Relaxed structures from a DFT study of these cases:
- a Si dangling bond (backed by three O) with added S near the interface of SiO2 on Si(110)
- a Si dangling bond (backed by three O) near the interface of SiO2 on Si(110)

They can include metastable forms and reference structures, such as a clean host or a free molecule. Learned potentials proposed many of the starting structures, and made any amorphous part.

A periodic cell (H5O73SSi152, net moment 1 μB), relaxed in r2SCAN:
231
Lattice="10.8886 0 0 0 11.5491 0 -0.1241 0.8352 31.0585" pbc="T T T"
Si 1.534 4.09 0.547
Si 1.52 0.313 0.636
Si 7.97 6.103 0.649
Si 7.946 2.164 0.672
Si 2.882 6.03 0.719
Si 1.471 7.891 0.674
Si 2.746 9.869 0.719
Si 6.644 0.213 0.837
Si 2.917 2.198 0.791
Si 8.084 9.927 0.814
Si 6.693 4.143 0.861
Si 6.687 8.045 0.869
Si 0.036 4.116 2.44
Si 0.021 0.293 2.505
Si 9.517 2.198 2.465
Si 9.531 6.044 2.455
Si 0.009 7.96 2.544
Si 9.549 9.905 2.632
Si 4.086 6.04 2.728
Si 4.004 9.887 2.71
Si 5.361 0.248 2.769
Si 4.072 2.209 2.804
Si 5.419 4.123 2.795
Si 5.39 7.998 2.79
Si 1.303 0.281 4.516
Si 8.194 2.193 4.47
Si 1.296 4.126 4.479
Si 8.199 6.043 4.464
Si 1.305 7.964 4.532
Si 6.827 0.268 4.585
Si 2.647 2.205 4.625
Si 6.85 4.121 4.611
Si 2.66 6.043 4.573
Si 6.838 7.97 4.609
Si 2.643 9.897 4.591
Si 8.19 9.898 4.567
Si 9.507 2.193 6.432
Si 10.856 4.124 6.429
Si 9.505 6.049 6.433
Si -0.026 0.273 6.463
Si 5.43 0.274 6.484
Si 4.064 2.202 6.5
Si 5.439 4.122 6.496
Si 4.064 6.042 6.471
Si -0.026 7.967 6.474
Si 5.431 7.968 6.498
Si 4.062 9.896 6.479
Si 9.514 9.896 6.499
Si 1.35 0.27 8.384
Si 6.777 0.271 8.408
Si 2.706 2.199 8.413
Si 8.138 2.196 8.36
Si 1.342 4.121 8.357
Si 6.781 4.121 8.417
Si 2.709 6.044 8.393
Si 8.136 6.049 8.362
Si 1.35 7.968 8.392
Si 6.774 7.971 8.427
Si 2.711 9.894 8.411
Si 8.136 9.895 8.406
Si 4.057 2.196 10.336
Si 9.505 2.192 10.278
Si -0.028 4.124 10.278
Si 5.419 4.121 10.336
Si 4.061 6.047 10.32
Si 9.503 6.051 10.281
Si -0.015 7.97 10.317
Si 4.058 9.892 10.347
Si 9.511 9.891 10.315
Si -0.021 11.817 10.305
Si 5.416 11.818 10.329
Si 5.421 7.972 10.355
Si 2.677 2.194 12.24
Si 8.14 2.189 12.198
Si 1.328 4.128 12.206
Si 6.788 4.122 12.246
Si 2.696 6.049 12.232
Si 8.145 6.051 12.207
Si 8.158 9.892 12.24
Si 1.328 11.811 12.241
Si 6.788 11.806 12.236
Si 1.333 7.972 12.26
Si 6.786 7.98 12.28
Si 2.696 9.895 12.275
Si 4.067 2.178 14.132
Si 9.516 2.186 14.098
Si -0.032 4.118 14.124
Si 4.082 6.064 14.134
Si 9.496 6.055 14.127
Si 5.414 11.816 14.149
Si 5.408 4.107 14.158
Si -0.024 7.971 14.195
Si 5.414 7.991 14.212
Si 4.034 9.898 14.226
Si 9.496 9.887 14.177
Si -0.025 11.811 14.171
Si 1.456 4.099 15.95
Si 8.199 2.192 16.023
Si 8.06 6.048 15.987
Si 2.711 6.059 16.026
Si 2.769 2.159 16.075
Si 6.774 4.089 16.068
Si 8.073 9.902 16.058
Si 1.323 11.842 16.113
Si 6.773 11.847 16.062
Si 1.298 7.961 16.16
Si 6.698 7.986 16.196
Si 2.667 9.892 16.181
Si 0.155 4.185 17.837
Si 9.489 5.934 17.801
Si 9.624 2.317 17.916
Si 4.112 2.177 18.024
Si 5.446 4.107 18.029
Si 4.018 5.982 17.967
Si 10.672 7.955 18.003
Si 9.415 9.958 17.958
Si -0.05 11.815 18.047
Si 5.448 11.79 18.009
Si 5.275 7.934 18.161
Si 3.98 9.969 18.172
O 8.566 2.748 19.11
O 8.584 5.508 19.123
H 3.202 2.18 19.209
O 0.977 4.331 19.274
O 3.058 5.963 19.303
O 6.423 11.697 19.334
O 6.363 4.134 19.411
O 8.536 10.088 19.354
O 0.849 11.604 19.414
O 6.077 7.652 19.593
O 3.116 10.277 19.558
Si 7.954 4.129 19.704
Si 1.873 5.328 20.189
Si 0.255 7.912 20.29
Si 7.431 10.84 20.259
Si 1.751 10.648 20.368
O 0.998 6.548 20.787
O 1.04 9.252 20.76
H 9.814 7.94 20.927
Si 6.106 8.171 21.119
O 6.666 9.687 21.099
O 8.331 4.093 21.25
O 8.083 11.887 21.3
O 2.479 4.491 21.414
O 4.628 8.223 21.798
O 1.934 11.434 21.759
O 6.974 7.18 22.084
O 3.083 2.082 22.338
O 4.936 3.961 22.292
Si 3.341 3.672 22.474
Si 8.745 4.582 22.712
Si 7.697 0.822 22.799
O 6.592 1.997 22.79
O 9.197 6.144 22.786
Si 2.085 0.967 22.949
Si 6.07 3.423 23.334
O 9.977 3.71 23.259
Si 8.101 7.242 23.267
Si 4.455 8.327 23.406
O 8.43 8.832 23.429
O 0.715 1.672 23.452
O 7.029 11.122 23.546
O 9.038 1.267 23.551
O 7.363 4.374 23.554
O 3.223 9.276 23.796
Si 10.211 2.276 23.978
O 2.896 4.051 23.996
O 4.111 6.848 23.994
O 5.835 8.894 24.056
Si 7.251 9.68 24.192
O 2.726 11.787 24.251
H 0.428 9.223 24.598
O 0.831 10.088 24.693
O 5.305 3.358 24.766
O 7.818 6.819 24.827
Si 2.433 10.285 24.788
Si 3.841 3.799 25.295
Si 3.545 6.672 25.505
O 10.118 2.525 25.587
O 1.942 6.951 25.556
O 7.648 9.869 25.749
O 10.259 7.172 25.928
O 9.066 4.882 26.149
O 3.902 5.209 26.086
Si 8.789 6.477 26.081
S 6.479 1.168 26.155
O 3.237 2.656 26.246
O 2.956 10.076 26.315
O 4.286 7.78 26.394
Si 0.795 7.045 26.69
Si 9.489 3.444 26.76
Si 6.814 10.77 26.823
Si 4.069 9.209 27.108
O 5.423 10.038 27.066
O 8.103 7.059 27.421
O 8.175 2.808 27.485
O 1.405 1.305 27.589
O 1.064 8.322 27.632
Si 2.681 2.285 27.705
O 0.896 5.78 27.667
O 10.525 3.591 27.995
O 7.551 10.825 28.253
O 9.91 12.011 28.376
O 2.224 3.647 28.465
O 9.754 9.403 28.518
O 3.791 1.515 28.599
Si 0.842 4.476 28.596
O 3.805 8.841 28.667
Si 7.497 3.384 28.843
O 7.458 4.979 28.761
Si 7.424 6.578 28.8
Si 0.435 9.169 28.842
Si 0.589 12.116 28.765
O 5.965 2.911 28.934
O 5.898 7.122 28.882
O 1.173 10.61 28.931
Si 8.999 10.778 28.913
Si 4.827 2.076 29.703
Si 4.75 7.966 29.66
O 8.356 2.923 30.148
O 0.605 4.871 30.148
O 8.296 7.047 30.097
O 0.714 1.33 30.19
O 0.568 8.469 30.29
O 5.548 0.898 30.546
O 3.785 6.953 30.477
O 8.898 10.858 30.519
H 3.567 10.721 30.639
O 4.002 3.025 30.72
O 5.509 8.987 30.656
H 5.607 5.018 30.791

A periodic cell (H5O73SSi152, charge +1, net moment 2 μB), relaxed in r2SCAN:
231
Lattice="10.8886 0 0 0 11.5491 0 -0.1241 0.8352 31.0585" pbc="T T T"
Si 1.532 4.088 0.537
Si 1.52 0.312 0.625
Si 7.97 6.101 0.641
Si 7.947 2.161 0.662
Si 2.884 6.025 0.711
Si 1.471 7.889 0.663
Si 2.748 9.865 0.709
Si 6.641 0.212 0.83
Si 2.921 2.195 0.783
Si 8.086 9.926 0.804
Si 6.692 4.142 0.853
Si 6.684 8.046 0.86
Si 0.038 4.112 2.432
Si 9.529 6.044 2.449
Si 0.024 0.288 2.498
Si 9.516 2.198 2.458
Si 0.011 7.955 2.537
Si 9.548 9.905 2.625
Si 4.086 6.041 2.722
Si 4.001 9.886 2.702
Si 5.362 0.243 2.764
Si 4.071 2.209 2.798
Si 5.422 4.118 2.788
Si 5.393 7.994 2.786
Si 1.302 0.281 4.508
Si 8.195 2.188 4.461
Si 1.295 4.127 4.47
Si 8.202 6.039 4.457
Si 1.304 7.965 4.526
Si 6.825 0.269 4.58
Si 2.649 2.2 4.621
Si 6.848 4.122 4.607
Si 2.663 6.038 4.569
Si 6.837 7.971 4.607
Si 2.646 9.891 4.587
Si 8.193 9.893 4.561
Si 9.505 2.196 6.426
Si 10.86 4.118 6.423
Si 9.503 6.05 6.429
Si -0.023 0.267 6.458
Si 5.432 0.269 6.482
Si 4.062 2.203 6.498
Si 5.441 4.117 6.494
Si 4.062 6.043 6.47
Si -0.024 7.961 6.47
Si 5.433 7.963 6.498
Si 4.059 9.897 6.478
Si 9.512 9.897 6.496
Si 1.346 0.274 8.383
Si 6.775 0.272 8.407
Si 2.708 2.194 8.413
Si 8.142 2.189 8.357
Si 1.338 4.124 8.355
Si 6.78 4.123 8.417
Si 2.71 6.039 8.392
Si 8.14 6.043 8.36
Si 1.346 7.971 8.393
Si 6.773 7.972 8.428
Si 2.712 9.889 8.411
Si 8.14 9.889 8.406
Si 4.055 2.198 10.337
Si 9.503 2.195 10.279
Si -0.025 4.119 10.279
Si 5.421 4.116 10.337
Si 4.058 6.049 10.322
Si 9.501 6.053 10.283
Si -0.014 7.965 10.321
Si 9.507 9.894 10.319
Si -0.019 11.812 10.309
Si 5.419 11.813 10.331
Si 5.423 7.967 10.357
Si 4.055 9.896 10.35
Si 2.68 2.189 12.245
Si 8.141 2.186 12.202
Si 1.328 4.129 12.209
Si 2.698 6.045 12.235
Si 8.145 6.047 12.209
Si 8.158 9.889 12.245
Si 1.326 11.813 12.247
Si 6.784 11.81 12.242
Si 6.785 4.124 12.251
Si 1.33 7.974 12.265
Si 6.783 7.983 12.286
Si 2.697 9.89 12.281
Si 4.064 2.18 14.14
Si 9.514 2.188 14.103
Si -0.03 4.115 14.127
Si 4.08 6.065 14.14
Si 9.493 6.057 14.13
Si 5.409 4.105 14.165
Si -0.024 7.968 14.201
Si 5.415 7.988 14.218
Si 4.031 9.9 14.235
Si 9.494 9.889 14.184
Si -0.024 11.809 14.179
Si 5.414 11.812 14.158
Si 8.198 2.191 16.028
Si 1.453 4.101 15.955
Si 8.059 6.046 15.989
Si 2.711 6.058 16.031
Si 2.768 2.158 16.084
Si 6.771 4.09 16.077
Si 8.073 9.9 16.064
Si 1.321 11.844 16.12
Si 6.772 11.849 16.069
Si 1.295 7.963 16.168
Si 6.697 7.987 16.203
Si 2.666 9.891 16.189
Si 0.154 4.184 17.845
Si 9.487 5.937 17.806
Si 9.621 2.317 17.924
Si 4.11 2.177 18.034
Si 5.442 4.108 18.042
Si 4.014 5.985 17.975
Si 10.671 7.953 18.011
Si 9.414 9.958 17.967
Si 5.449 11.79 18.017
Si -0.051 11.814 18.056
Si 5.275 7.933 18.169
Si 3.979 9.969 18.181
O 8.556 2.75 19.107
O 8.576 5.509 19.119
H 3.195 2.174 19.215
O 0.976 4.333 19.276
O 3.047 5.972 19.302
O 6.429 11.7 19.333
O 6.36 4.138 19.419
O 8.533 10.085 19.357
O 0.852 11.604 19.416
O 6.08 7.654 19.595
O 3.114 10.275 19.561
Si 7.952 4.131 19.712
Si 1.871 5.329 20.198
Si 0.251 7.912 20.304
Si 7.432 10.842 20.266
Si 1.751 10.649 20.377
O 0.991 6.546 20.793
O 1.037 9.253 20.762
H 9.806 7.943 20.93
Si 6.105 8.171 21.125
O 6.661 9.69 21.098
O 8.344 4.096 21.251
O 8.087 11.889 21.301
O 2.486 4.491 21.413
O 4.626 8.22 21.797
O 1.937 11.435 21.762
O 6.978 7.181 22.083
O 3.088 2.082 22.336
O 4.941 3.962 22.291
Si 3.348 3.672 22.476
Si 8.751 4.586 22.717
Si 7.701 0.825 22.802
O 6.599 2.001 22.788
O 9.201 6.149 22.786
Si 2.091 0.97 22.953
Si 6.075 3.425 23.335
O 9.982 3.713 23.262
Si 8.103 7.244 23.268
Si 4.454 8.327 23.407
O 8.43 8.835 23.431
O 0.722 1.676 23.452
O 7.032 11.124 23.546
O 9.044 1.268 23.551
O 7.367 4.378 23.552
O 3.219 9.274 23.795
Si 10.217 2.277 23.978
O 2.9 4.051 23.996
O 4.114 6.847 23.994
O 5.834 8.897 24.052
Si 7.25 9.682 24.193
O 2.731 11.787 24.253
H 0.424 9.23 24.59
O 0.829 10.093 24.691
O 5.31 3.36 24.766
O 7.817 6.819 24.827
Si 2.432 10.285 24.787
Si 3.847 3.8 25.295
Si 3.548 6.671 25.505
O 10.123 2.524 25.587
O 1.946 6.95 25.555
O 7.641 9.869 25.752
O 10.261 7.171 25.925
O 9.067 4.881 26.148
O 3.906 5.209 26.088
Si 8.791 6.476 26.076
S 6.467 1.169 26.159
O 3.243 2.656 26.246
O 2.953 10.075 26.315
O 4.289 7.78 26.394
Si 0.797 7.043 26.685
Si 9.491 3.443 26.755
Si 6.807 10.772 26.824
Si 4.065 9.208 27.106
O 5.417 10.04 27.08
O 8.106 7.057 27.419
O 8.177 2.808 27.481
O 1.408 1.302 27.585
O 1.063 8.321 27.629
Si 2.682 2.284 27.701
O 0.898 5.781 27.666
O 10.524 3.589 27.995
O 7.547 10.828 28.254
O 9.911 12.011 28.37
O 2.223 3.643 28.468
O 9.751 9.401 28.521
O 3.788 1.513 28.601
Si 0.842 4.474 28.589
O 3.798 8.835 28.667
Si 7.501 3.383 28.837
O 7.462 4.979 28.772
Si 7.427 6.578 28.794
Si 0.434 9.167 28.835
Si 0.589 12.114 28.757
O 5.97 2.91 28.938
O 5.901 7.12 28.883
O 1.171 10.608 28.936
Si 8.998 10.779 28.905
Si 4.829 2.073 29.696
Si 4.748 7.963 29.651
O 8.359 2.92 30.145
O 0.604 4.868 30.145
O 8.297 7.052 30.095
O 0.712 1.328 30.186
O 0.567 8.463 30.286
O 5.545 0.894 30.545
O 3.789 6.947 30.476
O 8.9 10.864 30.515
H 3.574 10.723 30.633
O 4.01 3.024 30.721
O 5.502 8.983 30.656
H 5.602 5.012 30.787

A periodic cell (H5O73SSi152, charge -1), relaxed in r2SCAN:
231
Lattice="10.8886 0 0 0 11.5491 0 -0.1241 0.8352 31.0585" pbc="T T T"
Si 1.515 4.074 0.541
Si 1.525 0.31 0.622
Si 7.936 2.142 0.641
Si 7.956 6.093 0.635
Si 1.456 7.885 0.628
Si 2.854 6.013 0.724
Si 2.739 9.858 0.693
Si 6.626 0.2 0.816
Si 2.919 2.195 0.782
Si 6.692 4.125 0.843
Si 6.675 8.035 0.842
Si 8.075 9.921 0.767
Si 9.504 2.183 2.445
Si 0.02 4.102 2.432
Si 9.523 6.037 2.439
Si 0.015 0.282 2.488
Si 0.001 7.955 2.514
Si 9.533 9.897 2.602
Si 4.075 6.037 2.724
Si 3.993 9.88 2.691
Si 5.352 0.241 2.755
Si 4.068 2.206 2.797
Si 5.414 4.119 2.778
Si 5.384 7.995 2.773
Si 8.194 6.041 4.448
Si 1.294 0.275 4.5
Si 8.185 2.187 4.452
Si 1.288 4.121 4.466
Si 1.295 7.961 4.508
Si 8.185 9.893 4.547
Si 6.818 0.262 4.569
Si 2.639 2.2 4.614
Si 6.843 4.118 4.595
Si 2.652 6.04 4.567
Si 6.831 7.967 4.594
Si 2.635 9.892 4.574
Si 10.857 0.272 6.449
Si 9.5 2.192 6.416
Si 10.85 4.122 6.416
Si 9.498 6.049 6.418
Si 5.424 0.271 6.469
Si 4.058 2.2 6.488
Si 5.434 4.121 6.482
Si 4.058 6.04 6.462
Si 5.426 7.967 6.485
Si 10.857 7.966 6.455
Si 4.055 9.893 6.463
Si 9.508 9.894 6.481
Si 8.135 2.197 8.346
Si 1.337 4.123 8.345
Si 8.132 6.051 8.349
Si 1.345 0.272 8.371
Si 6.772 0.272 8.393
Si 2.703 2.2 8.401
Si 6.776 4.123 8.404
Si 2.705 6.045 8.383
Si 1.345 7.97 8.375
Si 6.77 7.973 8.415
Si 2.707 9.895 8.397
Si 8.133 9.896 8.392
Si 4.055 2.2 10.324
Si 9.503 2.197 10.265
Si -0.029 4.128 10.267
Si 5.418 4.126 10.325
Si 4.059 6.051 10.309
Si 9.5 6.055 10.267
Si -0.017 7.974 10.304
Si 5.42 7.977 10.346
Si 4.055 9.897 10.335
Si 9.508 9.896 10.302
Si -0.022 11.821 10.295
Si 5.415 11.822 10.315
Si 2.677 2.202 12.229
Si 8.141 2.197 12.188
Si 1.328 4.136 12.195
Si 6.788 4.129 12.235
Si 2.697 6.057 12.221
Si 8.146 6.059 12.195
Si 1.332 7.98 12.248
Si 8.159 9.9 12.229
Si 1.327 11.819 12.233
Si 6.787 11.813 12.223
Si 6.785 7.988 12.273
Si 2.696 9.902 12.266
Si 4.069 2.189 14.12
Si 9.517 2.197 14.089
Si -0.03 4.129 14.114
Si 5.411 4.118 14.15
Si 4.085 6.075 14.122
Si 9.497 6.066 14.114
Si 5.415 11.825 14.135
Si -0.021 7.982 14.186
Si 5.419 8.002 14.211
Si 4.034 9.908 14.218
Si 9.497 9.897 14.168
Si -0.022 11.822 14.167
Si 1.458 4.113 15.94
Si 8.201 2.204 16.015
Si 2.715 6.073 16.012
Si 8.062 6.061 15.973
Si 6.774 11.859 16.046
Si 2.775 2.175 16.064
Si 6.775 4.102 16.063
Si 8.079 9.916 16.052
Si 1.329 11.858 16.108
Si 1.3 7.975 16.152
Si 6.702 8.001 16.2
Si 2.673 9.906 16.178
Si 0.16 4.199 17.829
Si 9.493 5.949 17.787
Si 9.627 2.332 17.912
Si 4.117 2.193 18.015
Si 5.447 4.127 18.029
Si 4.019 6.005 17.954
Si 10.675 7.968 17.995
Si 9.427 9.979 17.95
Si -0.037 11.833 18.049
Si 5.456 11.808 17.996
Si 5.278 7.951 18.175
Si 3.987 9.987 18.173
O 8.563 2.776 19.091
O 8.574 5.531 19.096
H 3.202 2.19 19.195
O 0.986 4.339 19.26
O 3.035 6.004 19.269
O 8.559 10.123 19.343
O 6.452 11.729 19.297
O 6.365 4.155 19.405
O 0.86 11.619 19.414
O 6.047 7.663 19.615
O 3.123 10.3 19.552
Si 7.957 4.154 19.702
Si 1.878 5.343 20.178
Si 0.251 7.92 20.289
Si 7.452 10.883 20.25
Si 1.759 10.66 20.376
O 1.049 9.256 20.735
O 0.986 6.55 20.775
H 9.809 7.957 20.92
Si 6.107 8.212 21.14
O 6.673 9.721 21.051
O 8.361 4.13 21.234
O 8.098 11.947 21.269
O 2.521 4.517 21.382
O 4.642 8.29 21.833
O 1.938 11.423 21.772
O 6.99 7.219 22.08
O 3.064 2.091 22.261
O 4.956 3.94 22.277
Si 3.361 3.668 22.447
Si 8.755 4.597 22.716
Si 7.706 0.823 22.8
O 6.597 1.993 22.788
O 9.191 6.162 22.798
Si 2.101 0.983 22.946
O 9.993 3.721 23.24
Si 8.094 7.26 23.293
O 0.724 1.681 23.433
Si 6.077 3.411 23.35
O 9.048 1.283 23.544
O 7.374 4.365 23.537
Si 4.478 8.373 23.452
O 8.45 8.828 23.494
O 7.092 11.067 23.453
O 3.267 9.345 23.854
Si 10.223 2.287 23.97
O 2.894 4.03 23.96
O 4.071 6.883 23.979
O 5.872 8.883 24.099
O 2.782 11.862 24.249
Si 7.277 9.71 24.263
O 5.309 3.431 24.771
O 7.775 6.788 24.83
O 0.938 10.206 24.84
H 0.514 9.348 24.871
Si 2.55 10.383 24.874
Si 3.828 3.806 25.278
Si 3.481 6.679 25.479
O 1.873 6.939 25.517
O 10.143 2.542 25.573
O 7.669 9.932 25.798
O 10.211 7.179 25.938
S 5.921 0.915 26.055
O 9.056 4.877 26.133
O 3.836 5.219 26.06
Si 8.751 6.465 26.081
O 3.191 2.688 26.23
O 4.201 7.759 26.396
O 3.134 10.17 26.378
Si 9.479 3.438 26.746
Si 0.757 7.061 26.678
Si 6.689 10.818 26.833
Si 4.133 9.169 27.173
O 5.611 9.693 27.333
O 8.06 7.033 27.422
O 8.179 2.796 27.459
O 1.394 1.328 27.578
O 1.032 8.372 27.575
Si 2.669 2.307 27.692
O 0.878 5.832 27.7
O 10.524 3.613 27.977
O 7.535 10.957 28.241
O 9.918 12.052 28.377
O 2.215 3.674 28.46
O 9.734 9.449 28.493
O 3.741 1.536 28.624
Si 0.83 4.497 28.585
O 3.715 8.74 28.7
Si 7.497 3.344 28.807
O 7.486 4.947 28.791
Si 7.401 6.543 28.801
Si 0.411 9.201 28.803
Si 0.59 12.136 28.755
O 5.954 2.92 28.943
O 5.863 7.037 28.917
O 1.17 10.629 28.93
Si 8.965 10.831 28.869
Si 4.816 2.077 29.687
Si 4.719 7.91 29.664
O 8.345 2.874 30.13
O 0.587 4.865 30.15
O 8.28 7.043 30.091
O 0.726 1.347 30.186
O 0.556 8.473 30.247
O 5.515 0.893 30.546
O 3.788 6.888 30.518
O 8.905 10.872 30.498
H 3.571 10.713 30.624
O 4.012 3.033 30.731
O 5.475 8.946 30.653
H 5.597 5.006 30.785

A periodic cell (H5O73SSi152, charge +1, net moment 2 μB), relaxed in HSE06:
231
Lattice="10.8886 0 0 0 11.5491 0 -0.1241 0.8352 31.0585" pbc="T T T"
Si 1.535 4.085 0.55
Si 1.526 0.309 0.654
Si 7.947 2.166 0.686
Si 2.884 6.026 0.721
Si 7.967 6.101 0.657
Si 1.472 7.89 0.688
Si 2.749 9.863 0.742
Si 2.922 2.195 0.805
Si 8.072 9.93 0.819
Si 6.635 0.22 0.853
Si 6.693 4.144 0.878
Si 6.68 8.044 0.877
Si 0.036 4.114 2.443
Si 0.022 0.289 2.517
Si 9.518 2.199 2.476
Si 9.528 6.044 2.463
Si 0.007 7.956 2.554
Si 9.547 9.906 2.633
Si 4.086 6.039 2.733
Si 4.004 9.886 2.728
Si 5.359 0.246 2.786
Si 4.074 2.212 2.817
Si 5.423 4.12 2.81
Si 5.39 7.993 2.802
Si 1.302 0.283 4.521
Si 8.196 2.189 4.474
Si 1.294 4.129 4.478
Si 8.203 6.039 4.467
Si 1.303 7.966 4.537
Si 6.828 0.27 4.594
Si 2.646 2.203 4.632
Si 6.851 4.124 4.623
Si 2.662 6.039 4.577
Si 6.839 7.971 4.617
Si 2.644 9.891 4.605
Si 8.194 9.893 4.568
Si 9.507 2.198 6.434
Si 10.86 4.119 6.428
Si 9.505 6.052 6.435
Si -0.023 0.267 6.466
Si 5.432 0.27 6.489
Si 4.063 2.204 6.504
Si 5.441 4.117 6.502
Si 4.063 6.045 6.474
Si -0.023 7.962 6.477
Si 5.434 7.963 6.504
Si 4.061 9.899 6.487
Si 9.514 9.898 6.5
Si 1.348 0.275 8.385
Si 6.776 0.274 8.41
Si 2.709 2.195 8.414
Si 8.143 2.19 8.36
Si 1.34 4.126 8.356
Si 6.781 4.125 8.42
Si 2.712 6.04 8.393
Si 8.14 6.043 8.361
Si 1.348 7.973 8.395
Si 6.774 7.974 8.431
Si 2.713 9.889 8.416
Si 8.14 9.889 8.407
Si 4.057 2.199 10.334
Si 9.505 2.197 10.277
Si -0.023 4.12 10.275
Si 5.422 4.117 10.335
Si 4.06 6.051 10.32
Si 9.503 6.055 10.279
Si -0.012 7.966 10.318
Si 9.509 9.896 10.316
Si -0.018 11.812 10.306
Si 5.421 11.814 10.33
Si 5.425 7.968 10.357
Si 4.057 9.897 10.35
Si 2.68 2.19 12.235
Si 8.142 2.188 12.195
Si 1.33 4.132 12.202
Si 6.788 4.126 12.243
Si 2.699 6.047 12.23
Si 8.147 6.049 12.2
Si 8.16 9.89 12.239
Si 1.329 11.814 12.239
Si 6.787 11.811 12.236
Si 1.334 7.976 12.258
Si 6.786 7.984 12.281
Si 2.7 9.891 12.276
Si 4.068 2.181 14.123
Si 9.519 2.189 14.09
Si -0.028 4.118 14.117
Si 5.409 4.107 14.15
Si 4.082 6.069 14.13
Si 9.498 6.06 14.116
Si 5.416 11.813 14.147
Si -0.021 7.97 14.19
Si 5.418 7.99 14.211
Si 4.034 9.9 14.226
Si 9.497 9.889 14.174
Si -0.022 11.809 14.166
Si 1.462 4.102 15.936
Si 8.204 2.192 16.011
Si 6.781 4.09 16.049
Si 8.059 6.05 15.967
Si 2.713 6.062 16.019
Si 8.072 9.9 16.05
Si 2.774 2.158 16.063
Si 1.327 11.845 16.099
Si 6.777 11.85 16.053
Si 1.295 7.964 16.155
Si 6.697 7.988 16.195
Si 2.666 9.892 16.173
Si 0.162 4.189 17.823
Si 9.49 5.935 17.779
Si 9.633 2.322 17.9
Si 9.415 9.966 17.95
Si 4.122 2.177 18.005
Si 5.456 4.103 18.008
Si 4.025 5.975 17.958
Si 10.664 7.956 17.99
Si -0.045 11.819 18.031
Si 5.452 11.787 17.998
Si 5.269 7.934 18.163
Si 3.977 9.973 18.164
O 8.579 2.752 19.089
O 8.581 5.502 19.086
H 3.211 2.184 19.185
O 0.978 4.338 19.254
O 3.073 5.931 19.29
O 8.543 10.107 19.34
O 6.424 11.69 19.315
O 6.374 4.125 19.38
O 0.855 11.613 19.389
O 3.114 10.294 19.539
O 6.063 7.659 19.59
Si 7.962 4.128 19.684
Si 1.879 5.322 20.179
Si 0.261 7.913 20.277
Si 7.432 10.844 20.25
Si 1.748 10.659 20.352
O 1.042 9.259 20.72
O 1.017 6.557 20.755
H 9.827 7.935 20.922
Si 6.109 8.174 21.119
O 6.673 9.685 21.076
O 8.342 4.104 21.224
O 8.072 11.893 21.291
O 2.464 4.487 21.41
O 1.91 11.435 21.745
O 4.636 8.228 21.799
O 6.981 7.188 22.079
O 3.044 2.078 22.324
O 4.913 3.936 22.279
Si 3.32 3.66 22.47
Si 8.727 4.58 22.697
Si 7.685 0.815 22.794
O 6.585 1.991 22.783
O 9.185 6.139 22.779
Si 2.054 0.962 22.941
Si 6.052 3.414 23.319
O 9.943 3.697 23.255
Si 8.099 7.239 23.27
O 0.687 1.665 23.446
Si 4.46 8.331 23.406
O 8.431 8.826 23.432
O 7.334 4.381 23.514
O 7.019 11.11 23.528
O 9.019 1.254 23.557
O 3.24 9.294 23.788
Si 10.187 2.269 23.978
O 2.888 4.038 23.993
O 4.093 6.861 23.993
O 5.845 8.879 24.054
Si 7.252 9.678 24.186
O 2.701 11.788 24.241
H 0.455 9.193 24.575
O 0.841 10.06 24.695
O 5.296 3.349 24.753
O 7.83 6.814 24.83
Si 2.437 10.284 24.784
Si 3.838 3.796 25.287
Si 3.541 6.674 25.506
O 10.1 2.525 25.584
O 1.941 6.949 25.579
O 7.648 9.885 25.738
O 10.261 7.156 25.953
O 3.907 5.209 26.068
Si 8.789 6.47 26.09
S 6.455 1.173 26.17
O 9.053 4.876 26.158
O 3.238 2.664 26.253
O 2.972 10.075 26.306
O 4.287 7.776 26.396
Si 0.796 7.046 26.711
Si 9.488 3.444 26.763
Si 6.816 10.774 26.815
Si 4.079 9.207 27.102
O 5.431 10.036 27.067
O 8.098 7.046 27.43
O 8.186 2.811 27.509
O 1.423 1.301 27.619
O 1.055 8.327 27.65
Si 2.69 2.292 27.712
O 0.908 5.795 27.701
O 10.538 3.6 27.984
O 7.568 10.833 28.235
O 9.927 12.009 28.4
O 2.228 3.65 28.471
O 3.806 1.536 28.608
Si 0.848 4.477 28.6
O 9.757 9.406 28.555
O 3.821 8.84 28.664
O 7.462 4.978 28.795
Si 7.425 6.574 28.81
Si 0.603 12.11 28.786
Si 7.512 3.386 28.863
O 5.902 7.114 28.902
Si 0.437 9.17 28.861
Si 9 10.784 28.919
O 5.983 2.912 28.973
O 1.18 10.605 28.96
Si 4.832 2.085 29.718
Si 4.751 7.964 29.661
O 8.29 7.046 30.114
O 0.725 1.315 30.216
O 8.365 2.933 30.175
O 0.612 4.851 30.159
O 0.575 8.472 30.311
O 3.78 6.962 30.485
O 8.864 10.872 30.522
O 5.536 0.906 30.574
O 4.003 3.027 30.739
O 5.503 8.975 30.673
H 3.578 10.716 30.669
H 5.598 5.013 30.817
